DFT results

Q: What does PBE0-D3(BJ)//ωB97X-D3(BJ) give for the post-reaction complex of the ligand exchange InCl3 + GeH4 → InHCl2 + GeH3Cl in the gas phase (singlet) (remark: not checked against measurements)?
A: The H(298 K) − ΣH(free reactants, 298 K) is -24.1 kJ/mol.

Q: What does rev-vdW-DF2//r2SCAN+rVV10 give for the removal of one surface atom as Si(g) on initially clean Si(100)-p(2×2) with buckled dimers after adsorption of 3.4 N atoms per nm² (1.18 nm² cell) (remark: not checked against measurements; a rebuilt layer, which a real surface needn't reach; an upper bound)?
A: The ΔE_rem (minimum over sites found, any ligands supplied by the surface) is 5.43 eV.

Q: What does rev-vdW-DF2 give for an ordered monolayer of the amine C6H7N (R-NH2 → RNH2*, R = phenyl) on bare Re(0001) surface (4.36 molecules per nm², 2 per cell) (remark: not every molecule is bonded to the surface)?
A: The avg. no. of bonds to substrate is 0.5 per molecule and the N(molecule)–Re(surface) bond length is 2.30 angstrom.

Q: What does B3LYP-D4/C-PCM give for the first transition state in the aqueous cleavage of the Si-Si bond of SiH-Si at a corner of a ten-atom cage cut from silicon and capped with H, as on a (111) face (a cluster model of silicon) by OH⁻ (3 further explicit waters, etchant at 1 mol/L, associative path; at this point: Si-O forms)?
A: The interatomic distance r(Si-Si) for the bond to the departing group is 2.340 angstrom, the absolute value of the imaginary frequency is 106 1/cm, the interatomic distance r(Si-O) for the developing bond is 2.546 angstrom and the bond angle between the attacking and departing groups is 82 °.

Q: What does PBEsol on r2SCAN geometries give for vacancy-mediated migration of Mg in Al2 Pt1 (Fm-3m) (on Al's site, paired with a vacancy of Al) (remark: not checked against measurements; activation energies built on it missed their lab check)?
A: The E_m (3D) is 0.91 eV and the energy of the highest solute–vacancy exchange transition state above the lowest-energy solute–vacancy pair is 0.40 eV.

Q: What does r2SCAN+rVV10 give for wurtzite AlN with 16.7% Zn and 16.7% Hf on the cation sublattice ((0001) film at 0% biaxial strain, one quasi-random Al32Zn8Hf8N48 cell, uniform polarization reversal through the layered hexagonal structure) (remark: this method missed its lab check; real films switch at far lower fields)?
A: The ideal coercive field from the steepest point of the switching energy profile, forward is 27.5 MV/cm and the homogeneous-switching coercive field from the path's steepest slope, backward is 27.5 MV/cm.

Q: What does PBE0-D3(BJ)/SMD//B3LYP-D4 give for Si–O bond cleavage in Si(OSiH3)(OH)2-OH (SiO2 cluster model) by HF with HCl in aqueous solution (3 further explicit waters, etchant at 1 mol/L, its parts already together, associative path) (remark: this method missed its lab check; the change with temperature is unreliable)?
A: The log10 of the per-bond transition state theory rate in s⁻¹ at 80 °C with 1 M preformed etchant complex is 2.3.

Task: estimate the r2SCAN+rVV10 result for an O vacancy near the interface of GeO2 on Ge(001) (model 2) (1.5 Å into the Ge from interface 1, total charge 0, reaction: Ge-Ge + H2O → Ge-OH + H-Ge) (remark: one path at one site in one model; not checked against measurements).
Answer: E_TS − E_IS 2.12 eV

Task: estimate the B3LYP-D4/C-PCM result for the second transition state in the aqueous cleavage of the Si-O bond of Si(OH)3-OH by F⁻ (2 further explicit waters, etchant at 1 mol/L, associative path; at this point: Si-O breaks and H transfer).
Answer: Si-O bond distance (bond to the leaving group) 2.504 angstrom and absolute value of the imaginary frequency 149 1/cm

Q: What does PBEsol on HSE06 geometries give for the Y_Sn defect in tetragonal rutile SnO2 (charge 0, spin 1/2, about Cs symmetry, nucleus: Sn with 6 O at 2.03 to 2.08 Å, 4.96 Å from the atom with the most spin, mean of 2 alike) (remark: the isotropic part lacks core polarization)?
A: The a_iso(¹¹⁹Sn) is 20.3 MHz and the anisotropic ¹¹⁹Sn hyperfine coupling constant b (A∥ = a + 2b) is -0.27 MHz.

Q: What does HISS give for V_O near the a-SiO2/β-Ga2O3(-201) interface (3.0 Å into the β-Ga2O3 from interface 2, at a site bonded to 4 Ga, Fermi level at the VBM of β-Ga2O3, against O2 molecules) (remark: one site in one model; not checked against measurements)?
A: The E_form(q = +1) is 2.12 eV, the E_form(q = 0) is 5.33 eV and the E_form(q = -1) is 10.39 eV.

Task: estimate the HSE result for Fe on Mg's site in MgO (Fm-3m) (charge 0, spin 2, about C2h symmetry).
Answer: total net spin on iron atoms 3.68 electrons, total net spin on magnesium atoms 0.01 electrons and total net spin on oxygen atoms 0.31 electrons

Task: estimate the r²SCAN result for the Re_Al defect in Al2 Cu1 (I4/mcm).
Answer: Re Bader charge -1.86 e, local magnetic moment on Re 0 μ_B, trace of the relaxation volume tensor -4.5 Å3, d_min(Re-Al) 2.50 angstrom and d_min(Re-Cu) 2.71 angstrom

Q: What does r²SCAN give for N interstitial at the C-core 90° Shockley partial dislocation in C1 Si1 (F-43m) (Burgers vector 1/6⟨112⟩, line along ⟨110⟩, glide plane (111), core structure: glide set, with the double-period reconstruction, one defect per 12.3 Å of line) (remark: this method missed its lab check in Si)?
A: The defect–dislocation binding energy at midgap E_F, q = 0 at the core and q = +1 in the bulk, positive for attraction is 4.55 eV, the binding energy to the dislocation in charge state +1 (positive = attractive) is 4.60 eV and the binding energy to the dislocation in charge state 0 (positive = attractive) is 4.42 eV.

Task: estimate the GGA-PBEsol result for interfacial Y in the Cu(111)/N-TiN(111) coincidence interface (N-terminated TiN) (one solute atom per 0.66 nm², matched at 4:3 surface cells, rotated by 30°, TiN strained by -2.4% and -2.4%) (remark: the same calculation in r2SCAN missed its lab check; an idealized interface, with no sites tried inside the TiN; may depend strongly on the coverage; the two sides sheared, so it depends on the coverage).
Answer: Rice-Wang strengthening energy per solute atom (positive = strengthening, negative = embrittling), solute remaining on the TiN surface -3.40 eV

Q: What does DD-r2SCAN give for the N_O defect in zircon (ZrSiO4) (net spin 1 μB at charge +4 and 2 μB at charge +3) (remark: it has rearranged away from the named sites; the same atoms are lower as another defect; one charge is never the lowest (negative U); such values missed their lab check)?
A: The energy released on relaxing charge state +3 from the equilibrium geometry of charge state +4 to its own is 0.48 eV.

Q: What does BEEF-vdW on rev-vdW-DF2 geometries give for an ordered monolayer of the carboxylic acid C12H25NO2 (R-COOH → RCOO* + ½ H2, R = 11-aminoundecyl) on bare Au(111) surface (remark: not checked against measurements; without the herringbone reconstruction; a small difference, which magnifies errors)?
A: The reaction energy per additional molecule as coverage goes from 3.92 to 4.58 nm⁻² (negative if favourable) is -1.6 eV and the reaction energy per additional molecule as coverage goes from 4.58 to 5.49 nm⁻² (negative if favourable) is 1.2 eV.

Q: What does r2SCAN+rVV10 give for a C atom (bonded to 3 H and N; one of 4 alike) of intact adsorbed Hf(NEtMe)4 on clean W(110) surface (coverage 0.67 per nm²)?
A: The d_min(C–H) is 1.09 angstrom, the maximum bond distance r_max(C–H) is 1.11 angstrom, the length of the C–N bond is 1.47 angstrom and the perpendicular height above the outermost heavy atom of the adsorbate-free substrate is 2.9 angstrom.

Task: estimate the RPBE//r2SCAN+rVV10 result for the reaction O-SnMe3* + H2O → O-SnMe2(OH)* + CH4 (co-reactant's ligand exchange; following O-H* + SnMe4 → O-SnMe3* + CH4; the grafted Sn is bonded to one O of the surface) on hydroxylated bixbyite In2O3(111), with 3.4 bridging OH per nm² (1.78 nm² cell) (remark: not checked against measurements).
Answer: adsorption energy before reaction, E(adsorbed) − E(separated) -0.43 eV, E(separated products) − E(separated reactants) -0.71 eV, reaction energy from separated reactants to separated products, best site found -0.93 eV, pre-desorption reaction energy, from separated reactants to adsorbed products -0.57 eV and energy needed to release the adsorbed product into the gas phase -0.14 eV

Q: What does r2SCAN with HSE06 band edges give for Pt on Ba's site in rhombohedral BaTiO3 (R3m) (with the pure elements as reservoirs) (remark: not checked against measurements)?
A: The E_form (E_F at midgap) is 8.14 eV and the most stable charge state with the Fermi level at midgap is 0.00 e.

Q: What does DD-PBE0 on HSE06 geometries give for Ca on Al's site next to Cl on O's site in α-Al2O3 (R-3c) (charge +1, spin 1/2, about C1 symmetry, nucleus: Al with 6 O at 1.80 to 2.04 Å, 2.01 Å from the atom with the most spin) (remark: the isotropic part lacks core polarization)?
A: The isotropic ²⁷Al HFCC is -14.5 MHz and the axial part b of the aluminum-27 hyperfine interaction (A∥ = A_iso + 2b) is 0.57 MHz.

Q: What does r2SCAN+rVV10 on rev-vdW-DF2 geometries give for an ordered monolayer of the amine C12H27N (R-NH2 → RNH2*, R = dodecyl) on bare RuO2(110) (3.4 molecules per nm², 2 per cell) (remark: not checked against measurements; r2SCAN+rVV10's magnetism here may be an artefact; without spin, though the layer may be magnetic)?
A: The reaction energy per molecule relative to the uncoated surface and gas-phase molecules (negative = favorable) is -2.97 eV.

Q: What does r²SCAN give for an O atom (bonded to 2 In and 1 Ga; 3.92 Å from the defect) at interstitial H (charge +1; as a hydroxyl; nearest metals In at 2.5 Å, In at 2.7 Å, In at 2.9 Å, In at 3.2 Å and In at 3.3 Å) in amorphous In-Ga oxide (In:Ga = 3:1) (remark: such values missed their lab check; a learned potential made the glass)?
A: The ¹⁷O QCC (C_Q) is 6.10 MHz and the asymmetry η_Q of the quadrupole coupling tensor is 0.03.

Q: What does DD-PBE0 on HSE06 geometries give for the (Al_Hf + Zr_Hf) complex in monoclinic HfO2 (P21/c) (charge 0, spin 1/2, about C1 symmetry, nucleus: Al with 6 O at 1.85 to 2.12 Å, part of the defect, 2.12 Å from the atom with the most spin) (remark: a lower, rearranged state exists; the isotropic part lacks core polarization)?
A: The isotropic ²⁷Al HFCC is -14.4 MHz and the axial part b of the aluminum-27 hyperfine interaction (A∥ = A_iso + 2b) is 0.83 MHz.